compound; symmetry; system; theory; remark; γ_surf [J m⁻²]; observed
Ba2InO3Cl; P4/nmm; (100) surface, 10.5 Å film; HSE06; -; 0.69; -
cubic CaF₂; -; (311) face, 6.5 Å thick film; HSE06; -; 0.88; CaF2 (Fm-3m): surface energy 0.45 J/m² (298 K)
Ca₄Pt₃Ag; No. 166; (10-10) face, 7.1 Å thick film; r2SCAN; -; 0.92; -
FeCo₄; No. 87; (100) face, 9.4 Å thick film; PET-OMat-S (machine-learned potential); -; 2.44; -
anticotunnite Li₂O; -; (001) face, 8.7 Å thick film; PET-OMAD-S (machine-learned potential); -; 0.64; -
Sc3Zn2Ga; P-3m1; (11-20) surface, 9.3 Å film; PBEsol; -; 1.47; -
U₂Rh₂In; No. 127; (100) face, 11.3 Å thick film; MACE-MPA-0 (machine-learned potential); -; 1.48; -
Zr₄CN₃; No. 164; (11-20) face, 8.0 Å thick film; r2SCAN+D3(BJ)-ATM; -; 2.98; -
Bi2O2Se; C2/c; (001) surface, 11.5 Å film; r2SCAN+D4; doubtful: it includes the strain energy of another functional's geometry; 0.63; -
Zr₄Ag; No. 87; (101) face, 7.1 Å thick film; PBEsol; -; 1.93; -
GaSiO₃; No. 162; (10-11) face, 10.1 Å thick film; MS-B86bl; doubtful: it includes the strain energy of another functional's geometry; 1.00; -
Zr6B2CS3; C2/m; (100) surface, 15.0 Å film; PBEsol; -; 1.34; -